## theta-Al$_2$O$_3$, complex of Ga replacing Al and Mg replacing Al, charge 0, spin 1/2, on the Al site with 4 O at a mean 1.77 Å and the Al site with 6 O at a mean 1.93 Å, about C1 symmetry, nucleus: Al with 6 O at 1.87 to 1.97 Å, 1.97 Å from the atom with the most spin
DD-PBE0 on HSE06 geometries results
remark: HSE06, which gave the structure, may spread the hole too far
²⁷Al C$_Q$: 5.61 MHz
Voronoi spin population of the atom: -0.006 electrons

## wurtzite AlN, complex of Be replacing Al and Hf replacing Al, charge -1, spin 1/2, about C1 symmetry, nucleus: Al with 4 N at 1.88 to 1.92 Å, 3.0 Å from the atom with the most spin
r2SCAN on HSE06 geometries results
²⁷Al C$_Q$: -1.87 MHz
Voronoi spin population of the atom: 0.102 electrons